Simulation summary

With B2GP-PLYP-D3(BJ)//ωB97X-D3(BJ), we obtain for the reaction PbOCl(g) + e⁻ → PbCl⁻(g) + O(g) (remark: not checked against measurements) a thermochemical threshold energy at 0 K of 1.38 eV.